According to HSE06 hybrid DFT, the O_3≡Ge• center near the Ge(001)/nitrided GeO2 interface (5.1 Å deep in a-GeO2, measured from interface 1) (remark: one site in one model; this method missed its lab check) has a (0/-1) charge transition level above the Ge VBM of 0.42 eV, an energy from the 0/-1 defect level up to the conduction band minimum of germanium of 0.24 eV, an ε(0/-1) − E_VBM, a-GeO2 of 3.85 eV and a trap level (0/-1) below E_C of a-GeO2 of 1.33 eV.